First-principles data

[r2SCAN meta-GGA] NaBa2RuO6 [Fm-3m], (110) surface, 11.6 Å film: electronic density of states near the Fermi level (within about 0.2 eV) = 0.390 states/eV per atom, spin polarization near the Fermi level = 99.44 %, largest atomic spin magnetic moment = 0.694 Bohr magnetons
[r²SCAN-L] orthorhombic YIrZn [No. 63]: electronic density of states near the Fermi level (within about 0.2 eV) = 0.475 states/eV per atom
[DFT-LDA] tetragonal Ir2NiO6 (001) surface [No. 136], 13.9 Å thick: electronic density of states near the Fermi level (within about 0.2 eV) = 0.734 states/eV per atom, spin polarization near the Fermi level = -5.32 %, largest atomic spin magnetic moment = 1.105 Bohr magnetons
[HSE06 hybrid DFT] orthorhombic RuPd5GeSi2 (110) surface [No. 38], 6.9 Å thick: electronic density of states near the Fermi level (within about 0.2 eV) = 0.357 states/eV per atom
[r²SCAN+SOC] monoclinic Y2Pt6Si (110) surface [No. 12], 9.5 Å thick: electronic density of states near the Fermi level (within about 0.2 eV) = 0.461 states/eV per atom
[PBEsol+U] Ni4ZnO5, (001) film, slab thickness ca. 7 Å, Miller indices {110} in the underlying cubic lattice, Co substitution at the outermost Ni positions: electronic density of states near the Fermi level (within about 0.2 eV) = 0.660 states/eV per atom, spin polarization near the Fermi level = -81.78 %, largest atomic spin magnetic moment = 2.639 Bohr magnetons
[r2SCAN meta-GGA] tetragonal Sc5PdNi4 [No. 123]: electronic density of states near the Fermi level (within about 0.2 eV) = 0.644 states/eV per atom
[r2SCAN meta-GGA] NbRhAl2, (110) film, about 8 Å thick (on the ordered crystal's own axes), with Co for the outermost Al: electronic density of states near the Fermi level (within about 0.2 eV) = 0.750 states/eV per atom, spin polarization near the Fermi level = 0.04 %, largest atomic spin magnetic moment = 2.046 Bohr magnetons
[r2SCAN meta-GGA] trigonal SrCaSi4 (11-20) surface [No. 164], 7.8 Å thick: electronic density of states near the Fermi level (within about 0.2 eV) = 0.327 states/eV per atom
[r2SCAN meta-GGA] monoclinic VAu (010) surface [No. 11], 5.5 Å thick: electronic density of states near the Fermi level (within about 0.2 eV) = 0.733 states/eV per atom
[BEEF-vdW] tetragonal ReGa3 (100) surface [No. 136], 16.2 Å thick: electronic density of states near the Fermi level (within about 0.2 eV) = 0.494 states/eV per atom
[HSEsol+SOC] orthorhombic SrRhZn (010) surface [No. 62], 9.0 Å thick: electronic density of states near the Fermi level (within about 0.2 eV) = 0.312 states/eV per atom
[SOGGA] hexagonal YAu2In (11-20) surface [No. 194], 9.4 Å thick: electronic density of states near the Fermi level (within about 0.2 eV) = 0.649 states/eV per atom
[DFT-LDA] tetragonal Ti4CuGa5 (110) surface [No. 83], 8.8 Å thick: electronic density of states near the Fermi level (within about 0.2 eV) = 0.990 states/eV per atom
[r²SCAN+rVV10] tetragonal YRu2GeSi (100) surface [No. 107], 8.3 Å thick: electronic density of states near the Fermi level (within about 0.2 eV) = 0.724 states/eV per atom
[r2SCAN meta-GGA] FePd2Au [P4/mmm], (110) surface, 3.9 Å film: electronic density of states near the Fermi level (within about 0.2 eV) = 0.516 states/eV per atom, spin polarization near the Fermi level = -50.56 %, largest atomic spin magnetic moment = 3.606 Bohr magnetons